Simulation summary

Within r²SCAN + spin-orbit coupling, holes in the valence band of Ag₂SiTe₃ [Cc] (remark: The undoped crystal's own electrons and holes change the coefficient by 10 μV/K or more up to 10¹⁸ per cm³ at 600 K and up to 10¹⁹ at 900 K, and the second set's often at heavier doping and lower temperature too. Those values hang on the gap, and on giving electrons and holes the same relaxation time. r2SCAN usually makes a gap too narrow. HSE06 gives these bands a gap of 0.94 eV) is found to have a Seebeck coefficient (1e+18 cm⁻³ doping, 300 K) of 422 μV/K, a Seebeck coefficient (1e+19 cm⁻³ doping, 300 K) of 243 μV/K, a Seebeck coefficient (1e+20 cm⁻³ doping, 300 K) of 121 μV/K and a Seebeck coefficient (1e+21 cm⁻³ doping, 300 K) of 47 μV/K. Holes in the valence band of Mg₂ZnO₃ [Cmc2₁] was studied in r²SCAN + spin-orbit coupling, where its Seebeck coefficient (1e+18 cm⁻³ doping, 300 K) equals 687 μV/K, its Seebeck coefficient (1e+19 cm⁻³ doping, 300 K) equals 489 μV/K, its Seebeck coefficient (1e+20 cm⁻³ doping, 300 K) equals 300 μV/K and its Seebeck coefficient (1e+21 cm⁻³ doping, 300 K) equals 162 μV/K.